Simulation summary

With HSE06+D3(BJ), we obtain for C4H21NO6 (space group P2_1/m) (at 1 GPa) an electron effective mass m* of 0.88 m_0.
With WC, we obtain for SiO2 (space group Cc) (+3% shear strain between [010] and [001]) an electron effective mass m* of 1.53 m_0. In the lab, SiO2 (amorphous) shows an electron mass of 0.5 m_e (film, tunnelling effective mass, thermally grown thin oxide, Fowler-Nordheim tunnelling).
With r²SCAN, we obtain for HgCd3SeS3 (space group Imm2) an electron effective mass m* of 0.09 m_0.
With r2SCAN+D3(BJ), we obtain for CdZn6Se7 (space group R3m) (-0.75% biaxial strain in the (0001) plane) an electron effective mass m* of 0.13 m_0.
With r²SCAN, we obtain for PtSnSe3 (platinum tin selenide) (space group C2/m) (remark: doubtful) an electron effective mass m* of 0.34 m_0.
Calculations on C16H22Se8 (space group P-1) with TASK (remark: doubtful) yield an electron effective mass m* of 0.75 m_0.
Calculations on Cu2Sc2Ba3O5S2 (space group I4/mmm) (+1% biaxial strain in the (110) plane) with r²SCAN yield an electron effective mass m* of 0.46 m_0.
Calculations on PbHOBr (space group P6_3mc) with TASK (remark: doubtful) yield an electron effective mass m* of 0.55 m_0.